Computed values

We ran r²SCAN+rVV10 on monoclinic (P21/c) ZrO2 with N on 1.56% of the anion sites and F on 1.56% of the anion sites (stress-free, Zr32O62NF cell) and found that its direction-averaged clamped-strain static permittivity is 19.6, its lowest principal low-frequency permittivity at constant strain, electronic plus ionic is 16.2, its intermediate principal value of the clamped static dielectric tensor is 20.6 and its highest principal component of the static clamped-strain permittivity is 21.9.
When W at the Hf position in HfZrO4 (hafnium zirconate) (P21, no. 4) (an ordered alloy) is calculated with G0W0@r²SCAN + r²SCAN relaxation energies (remark: spin-orbit coupling matters here, and is left out; less sure for a partly filled d or f shell; the host's gap may be too narrow; not converged with the cell's size; not checked against measurements), the double donor level (2+/+) above E_v is 3.09 eV.
When H interstitial in an amorphous Ga-Zn mixed oxide (Ga:Zn = 1:1 by moles of metal) (162-atom sample no. 1) is calculated with r2SCAN (remark: a learned potential made the glass; not checked against measurements), the mean O-site energy relative to the most stable form identified, over all O sites, +1 charge state is 0.75 eV and the energy standard deviation across all O sites, charge +1 is 0.34 eV.
We ran HSE06 ΔSCF on r²SCAN geometries on an interstitial C atom in wurtzite aluminium nitride (P63mc, no. 186) (charge +2, atom: C with 1 N at 1.19 Å and 1 Al at 1.92 Å, part of the defect) (remark: such values missed their lab check) and found that its C 1s XPS chemical shift vs. C on the N site (q = -1) is 8.48 eV.
When an F atom (bonded to 3 Rh of the surface) of reacted SF6 (split into F3S (on Rh) and 3 × F (on Rh)) on bare Rh(111) (coverage 1.01 per nm²) is calculated with RPBE ΔSCF on r²SCAN+rVV10 geometries (remark: not checked against measurements; other products may be lower), the BE(F 1s) + Φ(adsorbate-free surface) − BE(F 1s, F bonded to S in SF6 gas) is -6.90 eV.
We ran r2SCAN on an O atom (bonded to 1 In and 2 Ga; 2.70 Å from the defect) at interstitial H (charge -1; as H on metal; nearest metals Ga at 1.8 Å, In at 2.0 Å, In at 2.7 Å, In at 3.1 Å and In at 3.4 Å) in amorphous indium gallium oxide with an atomic In:Ga ratio of 1:1 (remark: such values missed their lab check; a learned potential made the glass; usually not the lowest form at this charge; includes a lasting rearrangement of the glass) and found that its ¹⁷O C_Q is 5.30 MHz and its EFG tensor asymmetry is 0.15.
We ran LDA on polar orthorhombic (Pca21) ZrO2 with La on 6.25% of the cation sites and compensating vacancies on 1.56% of the O sites ((001) film at +3% biaxial strain, one quasi-random Zr30La2O63 cell, single domain, axis 1 the long one and 3 along the polarization as counted from fluorite) (remark: not checked against measurements) and found that its piezoelectric tensor component e33 is -2.54 C/m², its piezoelectric tensor component e31 is -3.01 C/m², its piezoelectric tensor component e32 is -2.26 C/m², its piezoelectric tensor component e15 is -0.65 C/m² and its piezoelectric tensor component e24 is 0.44 C/m².
We ran harmonic transition-state theory on rev-vdW-DF2 on the reaction Al(C2H5)2I* → Al(C2H5)I* + C2H5* on Al-terminated θ-CuAl2(001) (remark: this method missed its lab check on barriers) and found that its log10 k_f(200 °C) in s⁻¹ is 8.8, its log10 k_f(300 °C) in s⁻¹ is 9.4, its log10 k_f(400 °C) in s⁻¹ is 9.7, its log10 of the reverse rate coefficient in s⁻¹ per surface site at 300 °C, for unit coverages of the reacting species is 8.0 and its log10 of the probability of reaction per surface impingement from the gas at 300 °C is 0.0.
We ran r²SCAN+rVV10 on tetragonal (P42/nmc) ZrO2 with Mn on 3.12% of the cation sites and compensating vacancies on 1.56% of the O sites (stress-free, one quasi-random Zr31MnO63 cell) (remark: not checked against measurements) and found that its smallest pseudocubic lattice constant is 5.083 Å, its b_pc (a_pc ≤ b_pc ≤ c_pc) is 5.083 Å and its largest of the three pseudocubic cell lengths is 5.188 Å.
When BHCl2 adsorbed on W(110) is calculated with detailed balance with unit sticking on r²SCAN+rVV10//rev-vdW-DF2 (remark: the same calculation in rev-vdW-DF2 missed its lab check on binding energies), the log₁₀ of the desorption rate coefficient in s⁻¹ at 200 °C is -11.9, the log₁₀ of the desorption rate coefficient in s⁻¹ at 300 °C is -6.8 and the log₁₀ of the desorption rate coefficient in s⁻¹ at 400 °C is -3.3.
When the Cr–vacancy pair moving on the Ru sublattice in hcp elemental ruthenium (path: the lowest for long-range travel) is calculated with r2SCAN, the migration energy ΔE_m is 2.04 eV.
We ran RPBE//rev-vdW-DF2 on the NiCl2* + SiH3* → NiCl* + SiH3Cl* step on the (111) surface of NiSi with mixed Ni/Si termination (remark: a lower minimum lies just before the saddle; further bonds break past the saddle) and found that its activation energy relative to the separately adsorbed reactants is 0.44 eV.